{"compound": "Al2Ru", "space_group": "I4/mmm, #139", "system": "+1% uniaxial strain parallel to [001]", "method": "WC", "strain energy E_s [meV atom⁻¹]": 0.881, "stress along the uniaxial loading direction (positive for tension) [GPa]": 2.084}
{"compound": "C14 Os2Y", "space_group": "P63/mmc, #194", "system": "(0001) biaxial strain, ε = +1.2%", "method": "PET-OMAD-S (machine-learned potential)", "strain energy E_s [meV atom⁻¹]": 3.691, "mean in-plane normal stress in the tension-positive convention [GPa]": 2.838}
{"compound": "Ni5Ti", "space_group": "Cmmm, #65", "system": "(001) biaxial strain, ε = +1.5%", "method": "MEAM (force field)", "strain energy E_s [meV atom⁻¹]": 4.553, "mean in-plane normal stress in the tension-positive convention [GPa]": 4.086}
{"compound": "Al3Co", "space_group": "P63/mmc, #194", "system": "+2.25% uniaxial strain parallel to [0001]", "method": "PET-OMat-S (machine-learned potential)", "strain energy E_s [meV atom⁻¹]": 4.704, "stress along the uniaxial loading direction (positive for tension) [GPa]": 4.625}
{"compound": "scheelite-type BaWO4", "space_group": "I41/a", "system": "-1.2% uniaxial strain along [001]", "method": "mBEEF", "strain energy E_s [meV atom⁻¹]": 0.557, "stress along the uniaxial loading direction (positive for tension) [GPa]": -0.679}
{"compound": "MgHCl", "space_group": "P63/mmc, #194", "system": "(11-20) biaxial strain, ε = +2.25%", "method": "PET-OMat-S (machine-learned potential)", "strain energy E_s [meV atom⁻¹]": 3.015, "mean in-plane normal stress in the tension-positive convention [GPa]": 1.019}
{"compound": "CuZn7", "space_group": "Fmmm, #69", "system": "(010) biaxial strain, ε = -3%", "method": "SevenNet-l3i5 (machine-learned potential)", "strain energy E_s [meV atom⁻¹]": 6.544, "mean in-plane normal stress in the tension-positive convention [GPa]": -2.557}
{"compound": "InGa7Se5S3", "space_group": "P3m1", "system": "-4.5% biaxial strain in the (0001) plane, other dimensions held", "method": "PET-MAD-S 1.6+D3(BJ) (machine-learned potential)", "strain energy E_s [meV atom⁻¹]": 44.68, "mean in-plane normal stress in the tension-positive convention [GPa]": -7.441}
{"compound": "SnNiAu", "space_group": "P-62m, #189", "system": "(11-20) biaxial strain, ε = +0.8%", "method": "PET-OMAD-S (machine-learned potential)", "strain energy E_s [meV atom⁻¹]": 0.598, "mean in-plane normal stress in the tension-positive convention [GPa]": 0.702}
{"compound": "Al6ScMg", "space_group": "P4/mmm, #123", "system": "(001) biaxial strain, ε = +1%", "method": "PBEsol", "remark": "doubtful", "strain energy E_s [meV atom⁻¹]": 1.962}
{"compound": "W5Te8", "space_group": "C2/m, #12", "system": "+1.5% uniaxial strain parallel to [001]", "method": "PET-OMat-S (machine-learned potential)", "strain energy E_s [meV atom⁻¹]": 1.679, "stress along the uniaxial loading direction (positive for tension) [GPa]": 1.475}
{"compound": "TlSe-type GaInTe2", "space_group": "I4/mcm, #140", "system": "+3% [100] uniaxial strain, lateral dimensions fixed", "method": "PBEsol", "strain energy E_s [meV atom⁻¹]": 3.187, "stress along the uniaxial loading direction (positive for tension) [GPa]": 1.210}
{"compound": "W2CrSe4Te2", "space_group": "P3m1", "system": "+0.75% biaxial strain in the (0001) plane", "method": "rev-vdW-DF2", "strain energy E_s [meV atom⁻¹]": 1.435, "mean in-plane normal stress in the tension-positive convention [GPa]": 1.410}
{"compound": "CsUAuTe3", "space_group": "Cmcm", "system": "+2.4% biaxial strain in the (010) plane", "method": "SevenNet-0 (machine-learned potential)", "strain energy E_s [meV atom⁻¹]": 4.484, "mean in-plane normal stress in the tension-positive convention [GPa]": 0.775}
{"compound": "TiZr3Se8", "space_group": "Cmmm, #65", "system": "+3% [010] uniaxial strain, lateral dimensions fixed", "method": "SOGGA", "strain energy E_s [meV atom⁻¹]": 10.10, "stress along the uniaxial loading direction (positive for tension) [GPa]": 4.282}
{"compound": "ZrCr4Se8", "space_group": "P-3m1, #164", "system": "ε_biax = +2.25% in the (0001) plane, all other strains zero", "method": "SevenNet-0 (machine-learned potential)", "strain energy E_s [meV atom⁻¹]": 7.889, "mean in-plane normal stress in the tension-positive convention [GPa]": 2.532}
{"compound": "W2ZnY2Pb2O12", "space_group": "R-3, #148", "system": "(0001) biaxial strain, ε = +0.5%", "method": "SevenNet-l3i5 (machine-learned potential)", "strain energy E_s [meV atom⁻¹]": 0.506, "mean in-plane normal stress in the tension-positive convention [GPa]": 1.206}
{"compound": "Co3Mn2Si", "space_group": "Cmmm, #65", "system": "(001) biaxial strain, ε = +1.5%", "method": "SevenNet-0 (machine-learned potential)", "strain energy E_s [meV atom⁻¹]": 1.460, "mean in-plane normal stress in the tension-positive convention [GPa]": 1.432}
{"compound": "Sc2SeTe2", "space_group": "R3m, #160", "system": "(0001) biaxial strain, ε = -2.4%", "method": "rev-vdW-DF2", "strain energy E_s [meV atom⁻¹]": 9.745, "mean in-plane normal stress in the tension-positive convention [GPa]": -2.167}
{"compound": "ZnCd2S2Te", "space_group": "P3m1, #156", "system": "+0.75% uniaxial strain parallel to [1-100]", "method": "PET-OMat-S (machine-learned potential)", "strain energy E_s [meV atom⁻¹]": 0.197, "stress along the uniaxial loading direction (positive for tension) [GPa]": 0.309}
{"compound": "Cu2Rh3Lu3Mg", "space_group": "Amm2, #38", "system": "(001) biaxial strain, ε = -0.8%", "method": "PET-OMat-S (machine-learned potential)", "strain energy E_s [meV atom⁻¹]": 1.071, "mean in-plane normal stress in the tension-positive convention [GPa]": -1.195}
{"compound": "Au2Cu", "space_group": "Cmcm", "system": "-1% biaxial strain in the (001) plane", "method": "PET-MAD-S 1.6 (machine-learned potential)", "strain energy E_s [meV atom⁻¹]": 1.277, "mean in-plane normal stress in the tension-positive convention [GPa]": -1.308}
{"compound": "CaRuCuSi2", "space_group": "I-4m2", "system": "-1.5% biaxial strain in the (001) plane, other dimensions held", "method": "OFR2", "remark": "doubtful", "strain energy E_s [meV atom⁻¹]": 6.372}
{"compound": "Co7Mn", "space_group": "Fm-3m, #225", "system": "(001) biaxial strain, ε = +1%", "method": "MEAM (force field)", "strain energy E_s [meV atom⁻¹]": 1.695, "mean in-plane normal stress in the tension-positive convention [GPa]": 2.402}
{"compound": "BaAl4O7", "space_group": "C2/c", "system": "+3.6% uniaxial strain along [001], other dimensions held", "method": "PBEsol", "remark": "doubtful: two programs disagree under PBEsol", "strain energy E_s [meV atom⁻¹]": 10.00}
{"compound": "Sr3SiO", "space_group": "Imma", "system": "+1% biaxial strain in the (100) plane, other dimensions held", "method": "PET-OMat-S+D3(BJ) (machine-learned potential)", "strain energy E_s [meV atom⁻¹]": 2.009, "mean in-plane normal stress in the tension-positive convention [GPa]": 1.224}
{"compound": "WCrN2", "space_group": "Pmm2, #25", "system": "(001) biaxial strain, ε = -0.8%", "method": "MACE-MPA-0 (machine-learned potential)", "strain energy E_s [meV atom⁻¹]": 2.666, "mean in-plane normal stress in the tension-positive convention [GPa]": -5.972}
{"compound": "CdCu2GeS2Te2", "space_group": "Fmm2, #42", "system": "+0.75% uniaxial strain parallel to [001]", "method": "SOGGA", "strain energy E_s [meV atom⁻¹]": 0.138, "stress along the uniaxial loading direction (positive for tension) [GPa]": 0.296}
{"compound": "Zn4Li10O9", "space_group": "P42/nmc, #137", "system": "(001) biaxial strain, ε = +0.5%", "method": "PET-OMat-S (machine-learned potential)", "strain energy E_s [meV atom⁻¹]": 0.282, "mean in-plane normal stress in the tension-positive convention [GPa]": 0.914}
{"compound": "Ga5IrU", "space_group": "P4/mmm, #123", "system": "+1.5% uniaxial strain parallel to [100]", "method": "SevenNet-0 (machine-learned potential)", "strain energy E_s [meV atom⁻¹]": 1.262, "stress along the uniaxial loading direction (positive for tension) [GPa]": 1.492}
{"compound": "Pb2Cd2SnS5", "space_group": "I4mm", "system": "+1% biaxial strain in the (110) plane", "method": "r2SCAN", "strain energy E_s [meV atom⁻¹]": 1.386, "mean in-plane normal stress in the tension-positive convention [GPa]": 1.012}
{"compound": "HgTe", "space_group": "F-43m, #216", "system": "(110) biaxial strain, ε = -1%", "method": "PBEsol", "strain energy E_s [meV atom⁻¹]": 1.408, "mean in-plane normal stress in the tension-positive convention [GPa]": -0.669}